| Crystal | Case | Functional | Remark | Result |
|---|---|---|---|---|
| Ru(0001) with 1 ML of H in fcc sites | C atom (in C4HF6; bonded to 2 F and C) of reacted hexafluorobutadiene (turned into C4HF6 (with H from the slab, on Ru)), θ = 0.99 nm⁻² | RPBE ΔSCF on r²SCAN+rVV10 geometries | its lab check passed, but had no case like this; other products may be lower | core-level C 1s binding energy (from the Fermi level, calibrated to one measured line) 288.06 eV |
| bare Mo(110) surface | C atom (in C5H13O2Si; bonded to 3 H and C) of reacted Si(nPr)(OMe)3 (split into C5H13O2Si (on Mo) and CH3O (on Mo)), θ = 0.65 nm⁻² | RPBE ΔSCF on r²SCAN+rVV10 geometries | its lab check passed, but had no case like this; other products may be lower | core-level C 1s binding energy (from the Fermi level, calibrated to one measured line) 284.91 eV |
| HfO2(-111) (monoclinic, hydroxylated, 2.3 terminal OH nm⁻² + 2.3 bridging OH nm⁻²) | C atom (bonded to 2 C and N) of intact adsorbed aniline, θ = 0.76 nm⁻² | r²SCAN ΔSCF on r²SCAN+rVV10 geometries | its lab check passed, but had no case like this | core-level C 1s binding energy (from the vacuum level of the adsorbate-free surface, calibrated to one measured line) 291.09 eV |
| bare W(110) surface | C atom (in C8H13Pt; bonded to 3 C and Pt) of reacted Pt(MeCp)Me3 (split into C8H13Pt (on W) and CH3 (on W)), θ = 0.88 nm⁻² | RPBE ΔSCF on r²SCAN+rVV10 geometries | its lab check passed, but had no case like this; other products may be lower | core-level C 1s binding energy (from the Fermi level, calibrated to one measured line) 284.51 eV |
| α-cristobalite SiO2(101) slab with single (Q3) silanols at a coverage of 4.9 nm⁻² | C atom (in a molecule with no bond to the surface; bonded to 2 H, O and C) of intact adsorbed EtOH, θ = 0.61 nm⁻² | r²SCAN ΔSCF on r²SCAN+rVV10 geometries | its lab check passed, but had no case like this | core-level C 1s binding energy (from the vacuum level of the adsorbate-free surface, calibrated to one measured line) 292.60 eV |
| clean RuAl(110) | C atom (in C10H9Ru; bonded to 2 C and Ru, and to Ru of the surface) of reacted RuCp2 (split into C10H9Ru (on Al and Ru) and H (on Ru)), θ = 1.00 nm⁻² | RPBE ΔSCF on r²SCAN+rVV10 geometries | its lab check passed, but had no case like this; other products may be lower | core-level C 1s binding energy (from the Fermi level, calibrated to one measured line) 284.46 eV |
| CoSi2(111) without adsorbates, its outer trilayer consisting of one Co plane between two Si planes | C atom (bonded to 2 H, O and C) of intact adsorbed EtOH, θ = 0.91 nm⁻² | RPBE ΔSCF on r²SCAN+rVV10 geometries | its lab check passed, but had no case like this | core-level C 1s binding energy (from the Fermi level, calibrated to one measured line) 286.78 eV |
| O-covered Ir(111) (0.25 ML, fcc sites, 2×2) | C atom (bonded to F and 2 C, and to Ir of the surface; one of 2 alike) of intact adsorbed hexafluorobutadiene, θ = 0.98 nm⁻² | RPBE ΔSCF on r²SCAN+rVV10 geometries | its lab check passed, but had no case like this; at best metastable, as a reacted form is lower; a bond of the surface opens | core-level C 1s binding energy (from the Fermi level, calibrated to one measured line) 286.19 eV |
| hydrogen-passivated Si(100)-2×1 surface with a single H on every dimer atom | C atom (in CH3In; bonded to 3 H and In) of reacted InMe3 (split into CH3In (on Si) and 2 × CH3 (on Si)), θ = 0.85 nm⁻² | HSE06 ΔSCF on r²SCAN+rVV10 geometries | its lab check passed, but had no case like this; other products may be lower | core-level C 1s binding energy (from the vacuum level of the adsorbate-free surface, calibrated to one measured line) 288.34 eV |
| amorphous InGaZnO4 with 6.9 OH groups/nm² | C atom (in C2H6GaO; bonded to 3 H and C) of the adsorbed product of the step O-GaEt2* + H2O → O-GaEt(OH)* + C2H6 (earlier: GaEt3 binds at O-H and loses Et as C2H6), θ = 0.86 nm⁻² | PBEsol ΔSCF on r²SCAN+rVV10 geometries | its lab check passed, but had no case like this; one small patch, and a learned potential made the glass; the surface is metastable, as it has a lower form; the product may have lower forms | core-level C 1s binding energy (from the vacuum level of the adsorbate-free surface, calibrated to one measured line) 290.06 eV |